DFT results

Ruddlesden-Popper distrontium iridium tetroxide, XPS Sr 3d signal, reference: strontium, in space group 225 by DFT (r2SCAN) -> Fermi-level-referenced binding energy (BE) 132.33 eV, core-level shift (CLS) -1.87 eV, initial-state shift -2.97 eV, final-state contribution to the CLS 1.10 eV